First-principles data

Q: What does r²SCAN give for Nd14Bi6O15 (space group Amm2, no. 38)?
A: The spectral width of the transparent region above the lowest plasmon frequency is 0.59 eV, the hyperbolic bandwidth is 1.74 eV, the CIE 1976 a,b chroma is 37, the L* colour parameter is 46, the a* value is 37 and the yellowness (b*) is -5.

Q: What does r²SCAN give for Tm5Mg2S8 (space group Immm)?
A: The spectral width of the transparent region above the lowest plasmon frequency is 0.00 eV, the hyperbolic bandwidth is 0.06 eV, the CIE 1976 a,b chroma is 19, the L* colour parameter is 38, the a* value is 19 and the yellowness (b*) is 2.

Q: What does r2SCAN+rVV10 give for Li12Mg4Pd5Ge5Te3 (space group R3m)?
A: The spectral width of the transparent region above the lowest plasmon frequency is 0.00 eV, the hyperbolic bandwidth is 0.14 eV, the CIE 1976 a,b chroma is 31, the L* colour parameter is 42, the a* value is 14 and the yellowness (b*) is -28.

Task: estimate the r²SCAN result for Li3CuS8 (space group R-3, no. 148).
Answer: spectral width of the transparent region above the lowest plasmon frequency 0.45 eV, hyperbolic bandwidth 0.00 eV, CIE 1976 a,b chroma 23, L* colour parameter 32, a* value 7 and yellowness (b*) -22